Within r2SCAN meta-GGA, B replacing Si (B_Si) (next to 4 Si) in Si5C3 in P-43m, no. 215 (1 out of 20) is found to have an a of 4.589 Å, a ⟨d_NN⟩ (dopant site, 4-fold coordination) of 1.921 Å and a relative change in mean atomic volume of -3.510 %.

A nanosheet of WMoSe2Te2 in Pmn21, no. 31 (1 monolayer) was studied in PET-MAD-S 1.6+D3(BJ) (machine-learned potential), where its E_form equals -0.28 eV atom⁻¹.

MgZnSe2 in P63mc, no. 186 was studied in DFT (PBE), where its harmonic average of the effective mass of holes over crystal directions equals 0.342 m_0, its shear modulus (VRH average) equals 19.78 GPa, its isotropic Young's modulus in the Voigt–Reuss–Hill (VRH) scheme equals 52.44 GPa, its C11 equals 78.17 GPa and its C12 equals 38.73 GPa.

Within vdW-DF-cx, Ta2O5 in Cmmm, no. 65 is found to have an E_form of -2.98 eV atom⁻¹. As measured, Ta2O5 (phase not stated) has a formation enthalpy of -2090.9 kJ/mol, or -3.0958 eV/atom (298 K).

GeHf2SnSi2N8 in Pm, no. 6 was studied in HSE03 (remark: doubtful: it includes the strain energy of another functional's geometry), where its ΔE_mix vs. Pm GeSn3Si2N8 and Pm GeHf3Si2N8 equals -5.701 meV atom⁻¹.

The (11-20) surface of LiCl in P63mc (5.9 Å film) was studied in HSE06+D3(BJ), where its electron affinity χ equals 1.40 eV.

Within DFT (PBEsol), the CdHgS2 (11-20) surface in P3m1, no. 156 (6.2 Å thick) is found to have a valence band maximum below the vacuum level of 5.94 eV.

Within DFT (PBE), the Be2BiI (11-20) surface in P3m1, no. 156 (8.2 Å thick) (remark: doubtful: it includes the strain energy of another functional's geometry) is found to have a surface energy of 0.03 J m⁻².